First-principles data

α-quartz SiO2(10-10) with 7.6 vicinal silanols per nm², etch step (*O)3SiF + HF(g) + NH3(g) → (*O)2SiF2 + *OH + NH3(g) (HF breaking the Si-O back bond, with NH3 as the proton's relay), 1.31 nm² cell by RPBE//r²SCAN+rVV10 (remark: not checked against measurements; a better way to the gas may need less; the reference surface relaxed to a lower form) → desorption energy of the gaseous product 0.01 eV